DFT results

Rb3PrPm2S6 (C2/m, No. 12) / HSE06 hybrid DFT (remark: 4f levels left out) / calculated lowest direct bandgap: 3.43 eV
NaCuSc2Se4 (Cmcm, No. 63) / HSE06 hybrid DFT / calculated lowest direct bandgap: 1.60 eV / bandgap calculated with spin–orbit coupling (SOC): 1.35 eV
Ca4Ti4O11 (Pm) / HSE06 hybrid DFT / calculated lowest direct bandgap: 0.91 eV
Na2BiAsTe4 (P2/m) / HSE06 hybrid DFT / calculated lowest direct bandgap: 1.52 eV / bandgap calculated with spin–orbit coupling (SOC): 0.89 eV / calculated SOC-corrected minimum direct gap: 1.05 eV
ordered Ag2Te0.75Se0.25 (P1, No. 1) / r2SCAN meta-GGA / calculated lowest direct bandgap: 0.44 eV / bandgap calculated with spin–orbit coupling (SOC): 0.30 eV
La(CN2)Cl (P2_1/m, No. 11) / HSE06 hybrid DFT / calculated lowest direct bandgap: 5.06 eV / bandgap calculated with spin–orbit coupling (SOC): 4.67 eV
La2TiTaN5 (Cmc2_1, No. 36) / HSE06 hybrid DFT / calculated lowest direct bandgap: 1.36 eV / bandgap calculated with spin–orbit coupling (SOC): 1.00 eV / calculated SOC-corrected minimum direct gap: 1.36 eV
PbAlIO6 (P312, No. 149) / HSE06 hybrid DFT / calculated lowest direct bandgap: 3.54 eV / bandgap calculated with spin–orbit coupling (SOC): 3.25 eV / calculated SOC-corrected minimum direct gap: 3.44 eV
Nb3SeIBr3Cl3 (P3m1, No. 156) / r²SCAN+rVV10 / calculated lowest direct bandgap: 0.96 eV / bandgap calculated with spin–orbit coupling (SOC): 0.96 eV
C8H8BrNO (P-1, No. 2) / HSE06 hybrid DFT / calculated lowest direct bandgap: 4.16 eV / bandgap calculated with spin–orbit coupling (SOC): 4.13 eV
C7H8ClCuN3O2 (P-1) / r²SCAN+rVV10 / calculated lowest direct bandgap: 1.68 eV
TlOs(PO4)2 (P-3) / HSE06 hybrid DFT / calculated lowest direct bandgap: 2.33 eV